Compound  Space group  Functional  R at λ = 450 nm [%]  R at λ = 550 nm [%]  R at λ = 633 nm [%]  R at λ = 650 nm [%]
Mg2Ir2Zn3  C2/m, No. 12  r2SCAN  47  54  52  51
Mg6Ir5Cu  Cmmm, No. 65  r2SCAN  57  62  68  68
YMg2Cu3  P63/mmc, No. 194  r2SCAN  48  59  72  73
YScZn  Pnma, No. 62  r2SCAN  50  50  52  53
PdAgZn4  F-43m, No. 216  r2SCAN  59  58  55  55
TmNiSn  Pnma, No. 62  r2SCAN  43  44  50  51
LaAuIn6  P4/mmm, No. 123  r2SCAN  67  65  64  64
MgHf5Pd6  Immm  r2SCAN  32  43  54  56
LaYAu2  Amm2  r2SCAN  44  59  63  64
Pt6AlGe  I-42m  r2SCAN  59  58  58  58
Ca2Zn2GeSi  P-6m2, No. 187  r2SCAN  48  59  58  56
BaNi2Ge2  C2/m, No. 12  r2SCAN  36  44  52  53
YScNi2Si4  Amm2, No. 38  r2SCAN  48  51  47  47
Cu2AsSe4  P-42m, No. 111  r2SCAN  26  22  26  26
ZrFe2SiP  I4mm, No. 107  r2SCAN  39  42  44  45
Ti3Ta  Pmm2  r2SCAN  53  56  58  57